Simulation summary

1. Hf4TiRh5 [P4/mmm]: DFT-r2SCAN reflectivity for light of wavelength 450 nm 35 %, reflectivity for light of wavelength 550 nm 34 %, reflectivity for light of wavelength 633 nm 48 %, reflectivity for light of wavelength 650 nm 51 %
2. WMoTeSeS2 [P3m1]: r2SCAN+rVV10 reflectivity for light of wavelength 450 nm 44 %, reflectivity for light of wavelength 550 nm 42 %, reflectivity for light of wavelength 633 nm 40 %, reflectivity for light of wavelength 650 nm 40 %
3. PtAg [P-6m2]: DFT-r2SCAN reflectivity for light of wavelength 450 nm 50 %, reflectivity for light of wavelength 550 nm 57 %, reflectivity for light of wavelength 633 nm 63 %, reflectivity for light of wavelength 650 nm 65 %
4. BaAuAl [P4/nmm]: DFT-r2SCAN reflectivity for light of wavelength 450 nm 59 %, reflectivity for light of wavelength 550 nm 57 %, reflectivity for light of wavelength 633 nm 55 %, reflectivity for light of wavelength 650 nm 55 %
5. SrPdZn3 [Cmcm]: DFT-r2SCAN reflectivity for light of wavelength 450 nm 70 %, reflectivity for light of wavelength 550 nm 76 %, reflectivity for light of wavelength 633 nm 77 %, reflectivity for light of wavelength 650 nm 77 %
6. Ba3Pd8Au [R3m]: DFT-r2SCAN reflectivity for light of wavelength 450 nm 48 %, reflectivity for light of wavelength 550 nm 49 %, reflectivity for light of wavelength 633 nm 47 %, reflectivity for light of wavelength 650 nm 47 %
7. HfNb2Cr8Al [R3m]: DFT-r2SCAN reflectivity for light of wavelength 450 nm 62 %, reflectivity for light of wavelength 550 nm 65 %, reflectivity for light of wavelength 633 nm 64 %, reflectivity for light of wavelength 650 nm 64 %
8. Y2MgRh3 [P-3m1]: DFT-r2SCAN reflectivity for light of wavelength 450 nm 39 %, reflectivity for light of wavelength 550 nm 53 %, reflectivity for light of wavelength 633 nm 61 %, reflectivity for light of wavelength 650 nm 62 %
9. PrZn11 [I41/amd]: DFT-r2SCAN reflectivity for light of wavelength 450 nm 71 %, reflectivity for light of wavelength 550 nm 68 %, reflectivity for light of wavelength 633 nm 65 %, reflectivity for light of wavelength 650 nm 65 %
10. Pd4Au3 [C2/m]: DFT-r2SCAN reflectivity for light of wavelength 450 nm 55 %, reflectivity for light of wavelength 550 nm 60 %, reflectivity for light of wavelength 633 nm 63 %, reflectivity for light of wavelength 650 nm 64 %
11. MgNiAs [P4/nmm]: DFT-r2SCAN reflectivity for light of wavelength 450 nm 35 %, reflectivity for light of wavelength 550 nm 33 %, reflectivity for light of wavelength 633 nm 29 %, reflectivity for light of wavelength 650 nm 29 %
12. Nb5SiB2 T2 phase: DFT-r2SCAN reflectivity for light of wavelength 450 nm 48 %, reflectivity for light of wavelength 550 nm 52 %, reflectivity for light of wavelength 633 nm 52 %, reflectivity for light of wavelength 650 nm 53 %